{"compound": "Pt3Co2", "space_group": "Cmmm", "method": "PET-OMat-S (machine-learned potential)", "remark": "without LO-TO splitting", "highest phonon wavenumber at q = 0 (without LO–TO splitting) [cm-1]": 270}
{"compound": "Fr3NaBrCl3", "space_group": "Amm2", "method": "PET-MAD-S 1.6 (machine-learned potential)", "remark": "without LO-TO splitting", "highest phonon wavenumber at q = 0 (without LO–TO splitting) [cm-1]": 148}
{"compound": "TiTa4Cr5", "space_group": "P4/mmm", "method": "DFT (PBEsol)", "remark": "without LO-TO splitting", "highest phonon wavenumber at q = 0 (without LO–TO splitting) [cm-1]": 288}
{"compound": "Ir5Al6", "space_group": "Immm", "method": "DFT (PBEsol)", "remark": "without LO-TO splitting", "highest phonon wavenumber at q = 0 (without LO–TO splitting) [cm-1]": 397}
{"compound": "TaVW6", "space_group": "Cmmm", "method": "hybrid DFT (HSE06)", "remark": "without LO-TO splitting", "highest phonon wavenumber at q = 0 (without LO–TO splitting) [cm-1]": 290}
{"compound": "Cr3Co4", "space_group": "I4/mmm", "method": "PET-OMat-S (machine-learned potential)", "remark": "doubtful: it relaxed to a cell whose proportions differ from the given one's by over 8%; without LO-TO splitting", "highest phonon wavenumber at q = 0 (without LO–TO splitting) [cm-1]": 249}
{"compound": "CsBaI3", "space_group": "Cmcm", "method": "MACE-MPA-0 (machine-learned potential)", "remark": "without LO-TO splitting", "highest phonon wavenumber at q = 0 (without LO–TO splitting) [cm-1]": 103}
{"compound": "TiNb2Mn3", "space_group": "P4/mmm", "method": "PET-OMat-S (machine-learned potential)", "remark": "without LO-TO splitting", "highest phonon wavenumber at q = 0 (without LO–TO splitting) [cm-1]": 315}
{"compound": "B2NP", "system": "2D form", "method": "SevenNet-0 (machine-learned potential)", "remark": "without LO-TO splitting", "highest phonon wavenumber at q = 0 (without LO–TO splitting) [cm-1]": 1085}
{"compound": "BaMg2Si2O7", "space_group": "C2/c", "system": "-1% uniaxial strain along [100]", "method": "DFT (r2SCAN)", "remark": "without LO-TO splitting", "highest phonon wavenumber at q = 0 (without LO–TO splitting) [cm-1]": 1043}
{"compound": "La2GaTe", "space_group": "Cmcm", "method": "DFT (PBEsol)", "remark": "without LO-TO splitting", "highest phonon wavenumber at q = 0 (without LO–TO splitting) [cm-1]": 161}
{"compound": "V2Al", "space_group": "I4/mmm", "method": "SOGGA", "remark": "without LO-TO splitting", "highest phonon wavenumber at q = 0 (without LO–TO splitting) [cm-1]": 360}